First-principles data

| Crystal | Space group | Case | Method | Remark | Result |
|---|---|---|---|---|---|
| TiVMo₂O₆ | No. 146 | +3.6% (0001) biaxial strain | DFT (PBEsol) | doubtful: it relaxed to a cell whose proportions differ from the given one's by over 8% | lowest optical phonon at the zone centre (negative if imaginary) -80.08 cm⁻¹ |
| Al₃PAs₂ | No. 156 | - | DFT (PBEsol) | - | lowest optical phonon at the zone centre (negative if imaginary) 65.37 cm⁻¹; mean electronic relative permittivity 9.145; long-wavelength refractive index (mean over directions) 3.024; birefringence (extraordinary less ordinary index) -0.002 |
| Au₅In | No. 155 | - | DFT (PBEsol) | - | density of states within about 0.2 eV of the Fermi level 0.305 states/eV per atom; Drude plasma energy (mean over directions) 7.503 eV; Drude plasma energy (in the basal plane) 7.381 eV; Drude plasma energy (along c) 7.740 eV; resistivity times mean free path, ρλ (mean over directions) 10.31 10⁻¹⁶ Ω m²; resistivity times mean free path, ρλ (in the basal plane) 10.52 10⁻¹⁶ Ω m² |
| AgSn₂ | No. 194 | - | DFT-LDA | - | density of states within about 0.2 eV of the Fermi level 0.401 states/eV per atom |